Calculated properties

crystal & space group & system & method & remark & result & observed \\
\hline
hexagonal MoSe$_4$V & P$\bar{6}$m2 & (0001) biaxial strain, ε = -0.75% & rev-vdW-DF2 & - & calculated band gap 0.0 eV & - \\
monoclinic GeN$_4$Si$_2$ & P2$_1$/m & uniaxial [010] strain of +1% & PET-OMat-S (machine-learned potential) & - & strain energy E$_s$ 1.608 meV atom⁻¹; uniaxial stress σ (positive in tension) 4.352 GPa & - \\
monoclinic MoPdSi$_2$ & P2$_1$ & - & optB86b-vdW & - & calculated band gap 0.0 eV & - \\
orthorhombic LiO$_2$Sc & Pnma & - & GGA-PBEsol & - & ΔE$_f$ -3.0 eV per atom & - \\
GeSb$_2$Te$_4$ & - & isolated sheet, biaxial in-plane strain ε = +2% & rSCAN & doubtful & ionization energy 4.9 eV & - \\
cubic O$_2$Si & Fd$\bar{3}$m & (111) biaxial strain, ε = -0.5% & PET-OMAD-S+D3(BJ) (machine-learned potential) & - & frequency of the lowest Γ-point optical mode (negative values denote imaginary frequencies) -112.4 cm⁻¹ & - \\
tetragonal Br$_2$Cu & P4/mmm & - & GFN1-xTB (tight binding) & - & calculated band gap 0.0 eV & - \\
cubic O$_2$Ti & Fm$\bar{3}$m & - & r²SCAN & - & calculated band gap 1.5 eV & O2Ti (anatase, I41/amd): band gap 3.2 eV \\